DFT results

We ran PBE on an Al(i)⁰ center in orthorhombic Al5PAs3Sb in Imm2 (supercell size: 30 atoms) and found that its largest shift of a host atom is 0.220 Å.
When a neutral H interstitial in calcite-type GaBO3 in R-3c (40-atom cell, from the pure elements) is calculated with PET-OMat-S (machine-learned potential), the defect formation energy is 1.2 eV.